r2SCAN with HSE06 band edges gives S_{F} in ZnTiF₆ (zinc hexafluorotitanate) (R-3) (remark: further charges may be stable) a number of unpaired electrons in the +3 charge state of 0.00, a number of unpaired electrons in the +1 charge state of 0.00, a number of unpaired electrons in the 0 charge state of 1 and a number of unpaired electrons in the -1 charge state of 0.00.
DFT-HSE06 predicts that F_{S} in Cu₂AgPS₄ (I-42m) has a transition level ε(+/−) measured from the VBM of 1.26 eV and a transition level ε(+/−) measured down from the CBM of 1.28 eV.